Calculated properties

Formula; Functional; Remark; Electronic dielectric constant; Zero-frequency dielectric constant
H7.7N50.2Si42.1 glass (2.9 g/cm3); r2SCAN+rVV10; a learned potential made the glass; 4.63; 9.23
59.1Al2O3–22.7La2O3–18.2SrO glass (mol%); r2SCAN+rVV10; a learned potential made the glass; 3.17; 12.9
H50Si32N18 glass (1.859 g/cm3); r2SCAN+rVV10; a learned potential made the glass; 3.94; 5.92
amorphous Zn40Al31Ga29 oxide; r2SCAN+rVV10; a learned potential made the glass; 3.34; 10.4
36.9Y2O3–19.7Ta2O5–36.1TiO2–7.4Sc2O3 glass (mol%); r2SCAN+rVV10; a learned potential made the glass; 4.39; 21.7
Sb20Ag15Ge15Se50 glass; r2SCAN+rVV10; a learned potential made the glass; 12.9; 26.0
amorphous Si86Mg14 oxide; r2SCAN+rVV10; a learned potential made the glass; 2.22; 4.55
amorphous Pb50Zr50 oxide; r2SCAN+rVV10; a learned potential made the glass; 4.75; 22.2
20Li2O–80GeO2 glass (mol%); r2SCAN+rVV10; a learned potential made the glass; 2.93; 8.66
88.3SnO2–11.7In2O3 glass (mol%); r2SCAN+rVV10; a learned potential made the glass; 4.38; 16.0
Si54N46 glass (2.952 g/cm3); r2SCAN+rVV10; a learned potential made the glass; 7.16; 12.4
80SiO2–14.3B2O3–5.7ZrO2 glass (mol%); r2SCAN+rVV10; a learned potential made the glass; 2.20; 3.92
amorphous In89W11 oxide; r2SCAN+rVV10; a learned potential made the glass; 4.49; 18.0
amorphous Hf80Zr20 oxynitride with 50% N; r2SCAN+rVV10; a learned potential made the glass; 6.26; 29.2
6.6La2O3–3.5Nb2O5–19.4B2O3–8.1SiO2–62.4MgO glass (mol%); r2SCAN+rVV10; a learned potential made the glass; 3.01; 11.1
Al0.5Y0.5O0.93N0.38 glass; r2SCAN+rVV10; a learned potential made the glass; 3.94; 14.3